Simulation summary

## Ga<sub>3</sub>AlN<sub>2</sub>P<sub>2</sub> (space group No. 8), +2.25% [010]/[100] shear strain
WC results
computed band gap E<sub>g</sub>: 0.00 eV

## NaBr2F (space group P4/mmm)
r2SCAN+D4 results
computed band gap E<sub>g</sub>: 0.76 eV

## Sc2InGaAl2N6 (space group C2), C2 order with 71% unlike pairs
PW91 results
computed band gap E<sub>g</sub>: 1.82 eV

## ordered SnS<sub>1.5</sub>Se<sub>0.5</sub>, freestanding sheet, +6% uniaxial strain along the shortest lattice vector
HSE06 results
computed band gap E<sub>g</sub>: 1.81 eV

## InScSe<sub>3</sub> (space group No. 194)
r2SCAN results
computed band gap E<sub>g</sub>: 0.71 eV

## tetragonal NaAlH<sub>4</sub>, -1.5% biaxial strain parallel to (001)
GW (G0W0 from PBE) results
computed band gap E<sub>g</sub>: 7.03 eV

## wurtzite BN, -1.2% biaxial strain parallel to (0001)
HSE06 results
computed band gap E<sub>g</sub>: 6.56 eV
experimental value: unstrained BN (phase not stated): band gap 5.9 eV (298 K)

## Al<sub>8</sub>P<sub>2</sub>As<sub>3</sub>Sb<sub>3</sub> (space group No. 156)
HSE06@PBE results
computed band gap E<sub>g</sub>: 0.84 eV

## SiO<sub>2</sub> (space group No. 182), -1.5% biaxial strain parallel to (11-20)
HSE06@PBE results
remark: doubtful: the cell may not be fully relaxed
computed band gap E<sub>g</sub>: 7.27 eV
experimental value: unstrained SiO2 (phase not stated): band gap 9.0 eV (300 K)

## Sc<sub>2</sub>InN<sub>3</sub> (space group No. 164)
HSE06 results
computed band gap E<sub>g</sub>: 2.14 eV

## CsY<sub>2</sub>CAs (space group No. 99)
HSE06@PBE results
computed band gap E<sub>g</sub>: 1.12 eV

## Si (space group No. 217), uniaxial strain ∥ [001]: +2.4%
HSE06@PBE results
computed band gap E<sub>g</sub>: 1.72 eV
experimental value: unstrained Si (adamantine, Fd-3m): band gap 1.12 eV (300 K)

## Zr<sub>7</sub>Co<sub>6</sub> (space group No. 166), lattice parameters set to Nb<sub>7</sub>Co<sub>6</sub> values
RPBE results
computed band gap E<sub>g</sub>: 0.00 eV

## Ca2HfTeO6 (space group C2/m)
r2SCAN+rVV10 results
computed band gap E<sub>g</sub>: 2.39 eV

## Sr<sub>2</sub>TiSnO<sub>6</sub> (space group No. 225), biaxially strained by +2% in the (001) plane, cell otherwise fixed
PBE results
computed band gap E<sub>g</sub>: 2.97 eV

## Al<sub>2</sub>S<sub>3</sub> (space group No. 167), +1.5% biaxial strain parallel to (0001)
PBEsol results
computed band gap E<sub>g</sub>: 2.44 eV
experimental value: unstrained Al2S3 (P61): band gap 4.1 eV

## TiCrO<sub>2</sub>Cl<sub>2</sub> (space group No. 25)
vdW-DF-cx+U results
computed band gap E<sub>g</sub>: 0.00 eV

## HgS (space group No. 154)
PW91 results
computed band gap E<sub>g</sub>: 1.78 eV
experimental value: band gap 2.1 eV (cinnabar (alpha), direct)

## wurtzite BeS, under an applied pressure of 10 GPa
HSE06@PBE results
computed band gap E<sub>g</sub>: 4.31 eV
experimental value: BeS (F-43m) at ambient pressure: band gap 5.5 eV

## InBiOTe (space group No. 129), lattice parameters set to AgBiOTe values
optB88-vdW results
computed band gap E<sub>g</sub>: 0.00 eV

## SrBi2Ta2O9 (space group I4/mmm), at 4 GPa
AM05 results
computed band gap E<sub>g</sub>: 2.05 eV
experimental value: SrBi2Ta2O9 (Cmc21) at ambient pressure: band gap 3.94 eV (photoconductivity)

## ordered Ta<sub>0.25</sub>Nb<sub>0.75</sub>C (space group No. 25), biaxially strained by +3.6% in the (100) plane, cell otherwise fixed
PBEsol results
computed band gap E<sub>g</sub>: 0.00 eV

## CsCl-type ScCu
MS2 results
computed band gap E<sub>g</sub>: 0.00 eV
experimental value: band gap 0 eV (CsCl type, a metal, no gap)

## KScZr2O6 (space group Amm2)
PBE0 results
computed band gap E<sub>g</sub>: 5.89 eV